Calculated properties

* perovskite (CaTiO3)_8 containing 4 substitutional Pb at Ca positions, one quasirandom arrangement, vanishing stress tensor, sp. gr. P42mc: DFT-PBEsol (remark: not checked against measurements; functionals give different forms of the perovskite cell) softest optical mode frequency at Γ (40 atoms per cell, LO-TO splitting not included) 51 1/cm, max. optical phonon freq. at Γ (40-atom cell, no NAC) 839 1/cm
* Ruddlesden-Popper Sr4Ti3O10 with 2 La for Sr and 2 Na for Sr in 2 formula units, lowest arrangement found, stress-free, space group Pc: DFT-PBEsol (remark: not checked against measurements; the Ruddlesden-Popper cell can't hold tilts that may lower it; its symmetry isn't settled) softest optical mode frequency at Γ (34 atoms per cell, LO-TO splitting not included) 21 1/cm, max. optical phonon freq. at Γ (34-atom cell, no NAC) 829 1/cm
* perovskite (KTaO3)_8 containing 2 substitutional Nb at Ta positions, single SQS, zero stress, space group Cm: DFT-PBEsol (remark: not checked against measurements) softest optical mode frequency at Γ (40 atoms per cell, LO-TO splitting not included) 58 1/cm, max. optical phonon freq. at Γ (40-atom cell, no NAC) 913 1/cm
* perovskite superlattice with BaTiO3 and BaSnO3 layered parallel to the (110) plane, 2 and 2 cation planes in turn, stress-free, space group Pma2: DFT-PBEsol (remark: not checked against measurements) softest optical mode frequency at Γ (40 atoms per cell, LO-TO splitting not included) 76 1/cm, max. optical phonon freq. at Γ (40-atom cell, no NAC) 761 1/cm
* Zr-site co-substituted SrZrO3 perovskite (1 Zn + 2 Nb, 8-f.u. cell), stress-free P-1 cell, most stable atomic arrangement found: DFT-PBEsol (remark: not checked against measurements) softest optical mode frequency at Γ (40 atoms per cell, LO-TO splitting not included) 64 1/cm, max. optical phonon freq. at Γ (40-atom cell, no NAC) 794 1/cm
* RP-phase Sr5Ti4O13 with 2 Ca_Sr per 2 f.u., lowest arrangement found, stress-free, space group Cc: DFT-PBEsol (remark: not checked against measurements) softest optical mode frequency at Γ (44 atoms per cell, LO-TO splitting not included) 33 1/cm, max. optical phonon freq. at Γ (44-atom cell, no NAC) 815 1/cm